Computed values

TiPtO4 (space group I4_1md), F on the O site (FO) (next to 2 Pt and 1 Ti), 1 of 24 replaced by PBEsol → energy of substitution 0.05 eV
wolframite-type InVO4 (space group P2/c), P substituting for In, 1 in 4 by PBEsol → energy of substitution -0.55 eV
Y2Hf3Zn2 (space group R3m), Al on the Zn site (AlZn) (next to 4 Hf, 4 Y and 3 Zn), 1 of 8 replaced by optB88-vdW (remark: doubtful: it includes the strain energy of another functional's geometry) → energy of substitution -0.06 eV
Ti2AlN (space group P6_3/mmc), Se on the N site (SeN), 1 of 8 replaced by r2SCAN → energy of substitution 5.02 eV
Ni4Cu3Al (space group Pmm2), Sn on the Al site (SnAl), 1 of 4 replaced by HSE06 → energy of substitution 1.51 eV
Mg3Sc12Zr (space group P4/mmm), Cd substituting for Sc (site 2 of 5), 1 in 24 by PBEsol → energy of substitution -0.10 eV
double perovskite Ba2YSbO6, Er on the Y site (ErY), 1 of 4 replaced by PBEsol → energy of substitution 0.90 eV
Ir2CuZn5 (space group I4/mmm), Rh on the Ir site (RhIr), 1 of 8 replaced by PBEsol → energy of substitution -0.59 eV
ScZn2BiO6 (space group R3), In substituting for Zn (site 2 of 2), 1 in 8 by r2SCAN+D3(BJ) (remark: doubtful: it includes the strain energy of another functional's geometry) → energy of substitution -0.16 eV
calcium monophosphide (CaP) (space group P-62m), As on the P site (AsP) (site 2 of 2), 1 of 36 replaced by PBEsol → energy of substitution 0.10 eV
Cu2RhSe4 (space group P2/m), Cl on the Se site (ClSe) (next to 2 Cu and 2 Rh), 1 of 16 replaced by PBEsol → energy of substitution -0.11 eV
Ta3MoZn8 (space group P3m1), Cu substituting for Zn (site 1 of 4), 1 in 24 by r2SCAN → energy of substitution 0.25 eV
LT-TiPtGe, Sc on the Pt site (ScPt), 1 of 8 replaced by LDA (remark: doubtful: it includes the strain energy of another functional's geometry) → energy of substitution 5.55 eV
CuHg2GaTe4 (space group I-4), Mg on the Cu site (MgCu), 1 of 5 replaced by LDA (remark: doubtful) → energy of substitution -0.87 eV
tungsten diarsenide (WAs2) (space group C2/m), Ga on the W site (GaW), 1 of 12 replaced by MACE-MPA-0 (machine-learned potential) → energy of substitution 1.28 eV
AgCuHgGeSe4 (space group I-4), In on the Hg site (InHg), 1 of 4 replaced by r2SCAN+rVV10+SOC (remark: doubtful: it includes the strain energy of another functional's geometry) → energy of substitution -0.34 eV
C40 chromium disilicide (space group P6_222), Mo on the Si site (MoSi), 1 of 18 replaced by PET-OMat-S (machine-learned potential) → energy of substitution 1.87 eV
Ca2MgCu3As4 (space group P-4m2), Ni on the Cu site (NiCu) (4-fold site), 1 of 12 replaced by AM05 (remark: doubtful: it includes the strain energy of another functional's geometry) → energy of substitution 0.05 eV
scheelite-type ScVO4 (space group I41/a), Bi substituting for Sc, 1 in 8 by r2SCAN+D3(BJ)-ATM → energy of substitution 6.56 eV
MgSiO3 post-perovskite (space group Cmcm), Sn substituting for Si, 1 in 12 by PBEsol → energy of substitution 4.25 eV
V2Pd3 (space group I4/mmm), Co on the Pd site (Co_Pd) (next to 4 Pd and 8 V), 1 of 15 replaced by r2SCAN+rVV10 (remark: doubtful: it includes the strain energy of another functional's geometry) → energy of substitution 0.46 eV
LaCu4P3 (space group P4/mmm), O on the P site (OP) (4-fold site), 1 of 12 replaced by r2SCAN (remark: doubtful) → energy of substitution -0.52 eV
Sb4Te3 (space group R-3m), Ca on the Sb site (CaSb) (6-fold site), 1 of 16 replaced by PBEsol → energy of substitution -2.68 eV
LaPdGa (space group P-6m2), Hg on the Ga site (HgGa), 1 of 12 replaced by HSE06 → energy of substitution 0.40 eV